Computed values

WC (space group P-6m2), Ga migration by the vacancy mechanism, on W's site, paired with a vacancy of W / PBEsol on r2SCAN geometries (remark: not checked against measurements; activation energies built on it missed their lab check) / migration barrier (within the (001) plane) 3.40 eV / upper bound on the migration barrier (in all three dimensions) 4.22 eV / top of the highest hop in which the guest moves (above the lowest guest-vacancy pair) 0.83 eV
α-quartz SiO2 (space group P3221), Hg on Si's site, charge +1, spin 3/2, about C1 symmetry, nucleus: O with 1 Si at 1.69 Å and 1 Hg at 1.98 Å, 2.99 Å from the atom with the most spin / HSE06 (remark: a lower, rearranged state exists; the ground state is unsure) / principal ¹⁷O hyperfine value (smallest in size) 21.0 MHz / principal ¹⁷O hyperfine value (middle in size) 23.1 MHz / principal ¹⁷O hyperfine value (largest in size) -91.1 MHz / core-polarization part of the isotropic ¹⁷O hyperfine coupling 32.5 MHz
bare molybdenum (110) substrate, band of the symmetric Mo-C stretch of C bonded to three Mo, O and W (mixed with the skeletal bend at C bonded to three Mo, O and W; the higher in wavenumber of 2 such; one mode per cell) at the reacting site after the step W(CO)6 → W(CO)5* + CO*, slab model with a cell area of 1.1 nm² / rev-vdW-DF2 (remark: the product may have lower forms) / mean length of the stretching bonds 2.244 Å
HF adsorbate on Ir(100) / RPBE//rev-vdW-DF2 (remark: the same calculation in rev-vdW-DF2 missed its lab check) / adsorption energy (negative if bound) -0.04 eV
the reaction RuCl2(CO)3* → RuCl2(CO)2* + CO* on Al-terminated RuAl(100) precovered with 5.6 CH3 per nm², 1.07 nm² cell / optB88-vdW//rev-vdW-DF2 (remark: the same calculation in rev-vdW-DF2 missed its lab check on clean surfaces' barriers; the layer rearranges into a higher form than its reference, and a lower one may exist; any barrier to entering the layer is left out) / energy of the transition state relative to the gas-phase reactant -1.87 eV
diamond-cubic germanium, vacancy paired with a substitutional antimony dopant, at the measured lattice, charge -2, spin 1/2, about Cs symmetry, nucleus: Ge with 4 Ge at 2.45 to 2.46 Å, 4.3 Å from the atom with the most spin, mean of 2 alike / r2SCAN on HSE06 geometries (remark: probably depends on the cell's size) / net spin on the atom (in its Voronoi cell) 0.017 electrons
reaction 1/2 [RhCl(CO)2]2(g) + 1/4 [AlH(CH3)2]2(g) → Rh(s) + 1/2 Al(CH3)Cl2(g) + 2 CO(g) + 1/2 CH4(g) / optB88-vdW//rev-vdW-DF2 (remark: this method missed its lab check, putting depositions too far uphill) / electronic reaction energy 0.39 eV
wurtzite aluminium nitride (space group #186), titanium on the aluminum site paired with carbon on the nitrogen site, charge +1, spin 1/2, about C3v symmetry, nucleus: N with 1 Ti at 1.92 Å and 3 Al at 1.92 to 1.93 Å, 3.15 Å from the atom with the most spin, mean of 3 alike / DD-PBE0 on HSE06 geometries / isotropic ¹⁴N hyperfine coupling a -0.77 MHz / axial ¹⁴N hyperfine coupling b (A∥ = a + 2b) 0.06 MHz / quadrupole coupling eQVzz/h of ¹⁴N -0.42 MHz / net spin on the atom (in its Voronoi cell) -0.006 electrons
Au (space group Fm-3m), free-standing 1.19 nm thick (111) film, 5 atomic layers, with 6.8 Cl atoms/nm² adsorbed in an ordered layer on the top face / RPBE on rescaled r2SCAN geometries (remark: not checked against measurements; the adsorbed atoms are so close that they probably repel and overlap) / adsorption energy per Cl atom (against ½ Cl2, negative if bound, without zero-point energy) -0.25 eV
A-type lanthanum(III) oxide, nickel on the lanthanum site, spin state with total moment 1 μB for defect charge -2 and 0 μB for defect charge -3 / HISS (remark: it has rearranged away from the named sites; a lower electronic state was found) / mass-weighted displacement ΔQ between the charge states (-2/-3) 5.35 amu^½ Å / largest displacement of an atom between the charge states (-2/-3) 0.53 Å
gaseous AlH2(OtBu), name: (tert-butoxo)dihydridoaluminium / G0W0@ωB97X-D3(BJ)//ωB97X-D3(BJ) / binding energy of occupied level 1 (counted from the highest, with levels of like energy grouped) 10.4 eV
cubic MgZn7Se8 (magnesium zinc selenide) (space group #216), indium on the magnesium site, atomically ordered alloy / DD-RSH-CAM + a hydrogenic model with r2SCAN's band mass (remark: this method missed its lab check) / transition level above valence band (+1/0) 3.18 eV / transition level below conduction band (+1/0) 0.02 eV
amorphous mixed oxide of indium, gallium and zinc in the atomic proportions 2:3:1, O atom (bonded to 3 Ga; 2.97 Å from the defect) at an O vacancy (charge +2; the missing O was bonded to 1 In, 2 Ga and 1 Zn; nearest metals Zn at 2.2 Å, Ga at 2.3 Å, Ga at 2.3 Å, In at 2.5 Å and Ga at 3.3 Å) / r2SCAN (remark: not checked against measurements; a learned potential made the glass; includes a lasting rearrangement of the glass; without the cell's charged background, about 0.2 eV higher per unit of positive charge; with the core hole its sign may differ) / initial-state O 1s binding-energy shift (relative to its element's mean in the defect-free film) 1.24 eV / initial-state O 1s binding-energy shift (relative to the same atom without the defect) 0.42 eV
amorphous In-Ga-O with In:Ga = 3:1, O atom (neighbours In at 2.12 Å (which has 5 O), In at 2.15 Å (5 O), In at 2.21 Å (5 O), In at 2.58 Å (7 O)), quenched sample no. 5, free of defects / HSE06 ΔSCF on r2SCAN geometries (remark: not checked against measurements; a learned potential made the glass) / core-level O 1s binding-energy shift (relative to its element's mean in the defect-free film) -0.58 eV
free-standing (111) slab of polar orthorhombic (Pca21) Hf0.5Zr0.5O2 with 6 cation layers, polar axis c, Hf and Zr in alternate planes, with 1 × (OH⁻ added on the positive face and H⁺ added on the negative face), doped with 2 Y for Hf and 1 O vacancy per 45 Å² cell, dopants in the outermost cation layer at the polarization's positive face / LDA on r2SCAN+rVV10 geometries (remark: not checked against measurements; includes a lasting rearrangement of the host; sensitive to the arrangement of H) / change on doping in the vacuum-level step (polarization's positive face minus polarization's negative face) -0.91 eV
aqueous cleavage of the Si-As bond of SiH2(OH)-AsH2 (a cluster model of arsenic-doped silicon) by acid hydrolysis with H3O⁺, 3 extra explicit H2O, [etchant] = 1 M, associative pathway / ωB97M-V/SMD//B3LYP-D4 (remark: this method missed its lab check; the vibrations don't confirm a saddle; probably too high, as the hydronium must stay beside the bond) / Gibbs energy of the third transition state relative to the separated reactants (Si-As breaks and H transfer, 25 °C) 45.0 kJ/mol
*Ti(CH3)Cl3 → *Ti(CH2)Cl3 + *H on Al3Ti(110) (Al-terminated) / harmonic transition-state theory on RPBE//rev-vdW-DF2 / log10 of the forward rate constant in s⁻¹ (200 °C) 0.4 / log10 of the forward rate constant in s⁻¹ (300 °C) 2.6 / log10 of the forward rate constant in s⁻¹ (400 °C) 4.2 / log10 of the backward rate constant in s⁻¹ (300 °C, per site at unit coverages) 6.6 / log10 of the reaction probability per collision from the gas (300 °C) -8.6
hafnium zirconate (HfZrO4) (space group #7), zinc on the hafnium site, spin state with total moment 1 μB for defect charge -1 and 0 μB for defect charge -2 / DD-r2SCAN (remark: one charge is never the lowest (negative U); the carrier changes its orbital on the way; such barriers missed their lab check, and real ones can be far lower) / classical capture barrier from the configuration-coordinate curves (electron capture at charge -1) 2.35 eV / Marcus capture barrier (electron capture at charge -1) 2.38 eV
amorphous In-Ga-O with In:Ga = 2:1, O atom (bonded to 4 In; 2.79 Å from the defect) at an O vacancy holding two H (charge 0; as two H on metals; the missing O was bonded to 2 In and 2 Ga; nearest metals Ga at 2.0 Å, Ga at 2.0 Å, In at 2.6 Å, In at 2.6 Å and Ga at 3.5 Å) / r2SCAN (remark: such values missed their lab check; a learned potential made the glass) / quadrupole coupling C_Q of ¹⁷O 2.40 MHz / field-gradient asymmetry η 0.59
amorphous HfO2/monolayer MoS2 stack, Mo atom (bonded to 5 S at 2.35 to 2.40 Å; 2.4 Å from the defect's centre; 3.0 Å into the monolayer MoS2 from the other interface) at an S vacancy (charge -1; spin moment 1 μB; 1.5 Å into the monolayer MoS2 from the interface) in a stack / HSE06 ΔSCF on HSE06+D3(BJ) geometries (remark: atoms' shifts narrowly missed their lab check; one small model of the interface; the mean of any spin-split line) / core-level Mo 3d binding-energy shift (relative to the mean line inside the monolayer MoS2 without the defect) -0.87 eV
single F adatom on the uncovered wurtzite ZnO(10-10) surface / transition-state theory on PBEsol with r2SCAN+rVV10's prefactor (remark: the same calculation in r2SCAN+rVV10 missed its lab check on barriers) / rate per path of hopping in the easiest direction (25 °C) 3.7e+07 s⁻¹ / rate per path of hopping in the easiest direction (100 °C) 4.5e+08 s⁻¹ / rate per path of hopping in the easiest direction (250 °C) 7.5e+09 s⁻¹ / rate per path of hopping in the easiest direction (400 °C) 3.6e+10 s⁻¹
gaseous InMe2(NSi2H6), name: (disilylamido)dimethylindium / G0W0@ωB97X-D3(BJ)//ωB97X-D3(BJ) / binding energy of occupied level 1 (counted from the highest, with levels of like energy grouped) 9.4 eV
Al(CH3)2Cl adsorbed on Al/Sc-terminated Al3Sc(111) precovered with 2.5 Me-amd per nm², 2.03 nm² cell, Me-amd: N,N'-dimethylacetamidinate / optB88-vdW//rev-vdW-DF2 (remark: the same calculation in rev-vdW-DF2 missed its lab check on clean surfaces) / adsorption energy (negative if bound) -1.36 eV
amorphous InGaZnO4 slab bearing 6.9 OH per square nanometer of surface, band of the antisymmetric Ga-O stretch of O bonded to three Ga and Zn (mixed with the Zn-O stretch of O bonded to three Ga and Zn; one mode per cell) at the reacting site before the step O-GaMe2* + H2O → O-GaMe(OH)* + CH4 (earlier: GaMe3 binds at O-H and loses Me as CH4), slab model with a cell area of 1.2 nm² / rev-vdW-DF2 (remark: not checked against measurements; one small patch, and a learned potential made the glass; less sure, as it couples to atoms that were held) / infrared intensity (per cell, field normal to the surface) 7.1 km/mol
one Ne atom on free-standing monolayer h-BN with a triangular 16-atom hole (ten B and six N) whose 12 rim atoms are replaced by O, physisorbed configuration on the upper face of the relaxed defect, whose top and bottom faces differ / r2SCAN+rVV10 / height above the sheet's mid-plane 1.84 Å / lateral distance from the defect's centre 2.96 Å / Bader charge of Ne -0.01 e / shortest distance from the guest Ne to the sheet's O 3.08 Å / shortest distance from the guest Ne to the sheet's B 3.38 Å / largest displacement of an atom of the sheet 0.05 Å
a single Fe adatom on TiN(111), with a full layer of F in the places of the next N, unreacted with the surface / r2SCAN+rVV10 (remark: this method missed its lab check; rests on an intact structure that is metastable against reacting with the surface; an idealized termination) / binding energy against the free atom (positive if bound) 0.58 eV
SiH3N(CH3)2* → SiH2N(CH3)2* + H* over Si-terminated CoSi2(111) in the presence of 3.6 CO per nm², periodic surface cell of 1.12 square nanometres / harmonic transition-state theory on RPBE//rev-vdW-DF2 (remark: any barrier to entering the layer is left out; may be too fast, as any rise to the separated fragments isn't counted) / log10 of the reaction probability per collision from the gas (300 °C, if the layer doesn't block it) -15.1
OOH on CH2CHCH2-precovered Ru(0001) (2.9 CH2CHCH2/nm²), periodic surface cell of 1.02 square nanometres / RPBE//rev-vdW-DF2 (remark: the same calculation in rev-vdW-DF2 missed its lab check on clean surfaces; an adsorbed state may be short-lived) / formation energy (against H2O(g) and H2(g)) 3.78 eV
gaseous Ru(cyclo[CHCHCHCHN])(NHSi(NH2)3) / ωB97X-D3(BJ) / dipole moment 2.78 D
orthorhombic hafnium dioxide (HfO2) (space group #29), oxygen self-interstitial paired with silicon on the hafnium site, charge -1, spin 1/2, about C1 symmetry, nucleus: Hf with 7 O at 2.03 to 2.21 Å, 3.42 Å from the atom with the most spin / HSE06 (remark: this charge is never the stable one; the electron may be partly the host's own) / net spin on the atom (in its Voronoi cell) 0.003 electrons / net d spin on the atom (in its PAW sphere) 0.002 electrons
As vacancy near the pseudomorphic Al0.25Ga0.75As/GaAs(001) interface, z = 5.0 Å into Al0.25Ga0.75As, with z = 0 at interface 1, site surrounded by 1 Al and 3 Ga nearest neighbours / HSE06 (remark: one site in one model) / net spin moment (charge state +3) 0.00 μB / shortest distance across the vacancy, Ga-Ga (charge state +3) 4.87 Å
bixbyite indium sesquioxide (space group #206), rhodium on the indium site, charge +1, spin 1/2, on the In site with 6 O at a mean 2.18 Å, about Ci symmetry, nucleus: In with 6 O at 2.13 to 2.24 Å, 3.34 Å from the atom with the most spin, mean of 2 alike / DD-PBE0 on HSE06 geometries (remark: the isotropic part lacks core polarization) / isotropic ¹¹⁵In hyperfine coupling a -10.4 MHz / axial ¹¹⁵In hyperfine coupling b (A∥ = a + 2b) 0.32 MHz